Simulation summary

compound, symmetry, system, functional, remark, work function Φ [eV], measured
Zr2Ti2N3, C2/m, "(001) surface, 10.2 Å film", hybrid DFT (HSE06), -, 3.50, -
ZrPd2In, -, "thin film exposing the (110) face, around 7 angstroms thick, outermost indium swapped out for lead", DFT (r2SCAN), -, 4.01, -
MnCo5Ga2, "I4/mmm, No. 139", "(100)-oriented surface, 8.0 Å slab", DFT (r2SCAN), -, 4.81, -
PdGaO2, "R-3m, No. 166", "(11-20)-oriented surface, 7.3 Å slab", vdW-DF3-opt2, -, 4.77, -
Nb2Ni, "I4/mcm, No. 140", "(100)-oriented surface, 9.2 Å slab", DFT (r2SCAN), -, 3.59, -
YPt2Al, "P6_3/mmc, No. 194", "(11-20)-oriented surface, 10.8 Å slab", GAM, -, 3.83, -
Ba2Cu3Se2O2, "I4/mmm, No. 139", "(100)-oriented surface, 6.0 Å slab", DFT (PBEsol), doubtful, 3.84, -
Ni3In, "Pm-3m, No. 221", "(311)-oriented surface, 6.7 Å slab", DFT-LDA, doubtful, 4.61, -
Sc4PdAg3, "P4/mmm, No. 123", "(110)-oriented surface, 9.4 Å slab", hybrid DFT (HSE06), -, 3.52, -
VMo2, -, "thin film exposing the (010) face, ~11 Å slab cut parallel to {110} of the cubic parent structure, with Nb occupying the outermost V sites", DFT (r2SCAN), -, 4.63, -
Pd8GaGe2, "Immm, No. 71", "(001)-oriented surface, 11.6 Å slab", DFT (r2SCAN), -, 4.84, -
Fe2Pd6Cu, Fmmm, "(100) surface, 7.8 Å film", hybrid DFT (HSE06), -, 4.68, -
TaMo5, "P-3m1, No. 164", "(11-20)-oriented surface, 4.5 Å slab", hybrid DFT (HSE06), -, 4.49, -
NbNiSi, "Pnma, No. 62", "(100)-oriented surface, 9.3 Å slab", vdW-DF-cx, -, 2.99, -
Sc3Pd7, C2/m, "(100) surface, 7.0 Å film", hybrid DFT (HSE06), -, 3.66, -
AuBi2As, -, "thin film exposing the (11-20) face, thickness t ≈ 10 Å (ordered-cell indices), Ag substitution at the outermost Au sites", DFT (PBEsol), -, 4.24, -
CrPd8, I4/mmm, "(100) surface, 8.2 Å film", r2SCAN+rVV10, not the ground state, 4.77, -
Ti2V2GaS8, Imm2, "(110) surface, 14.5 Å film", DFT (PBEsol), -, 5.16, -
ordered InP0.8As0.2, "R-3m, No. 166", "(11-20)-oriented surface, 3.9 Å slab", DFT (r2SCAN), -, 4.63, -
CoNi2Sn4, "C2/m, No. 12", "(001)-oriented surface, 10.0 Å slab", DFT (r2SCAN), -, 4.17, -
MgY4Te5, I4/m, "(100) surface, 9.6 Å film", r2SCAN+SOC, -, 3.06, -
Rh3CuZn2, Cmmm, "(010) surface, 12.6 Å film", HISS, -, 4.98, -
Y2Ge3, "Immm, No. 71", "(001)-oriented surface, 8.3 Å slab", r2SCAN+SOC, -, 2.26, -
Au2Cu, "I4/mmm, No. 139", "(001)-oriented surface, 11.4 Å slab", hybrid DFT (HSE06), "doubtful: the k-mesh, or the interpolation on it, may be too coarse", 4.92, -
LaPtGe2, "Cmcm, No. 63", "(001)-oriented surface, 6.6 Å slab", hybrid DFT (HSE06), -, 3.84, -
SiC, "Amm2, No. 38", "(010)-oriented surface, 9.4 Å slab", vdW-DF3-opt2, -, 4.67, "SiC (4H, P63mc): work function = 4.5 eV"
RhGe4, "P3_121, No. 152", "(10-10)-oriented surface, 8.9 Å slab", WC, -, 4.38, -
BaSrPtZn, "R3m, No. 160", "(11-20)-oriented surface, 4.4 Å slab", DFT (r2SCAN), -, 2.52, -
Nb8Mo, "I4/mmm, No. 139", "(110)-oriented surface, 13.8 Å slab", hybrid DFT (HSE06), -, 4.66, -
epsilon-Ti2N, -, "(001)-oriented surface, 4.5 Å slab", DFT (PBEsol), -, 3.53, -
Ti2Pd3, Cmcm, "(100) surface, 14.1 Å film", vdW-DF2, -, 5.20, -
LaTiGe, "P4/nmm, No. 129", "(100)-oriented surface, 4.1 Å slab", PBEsol+SOC, -, 2.88, -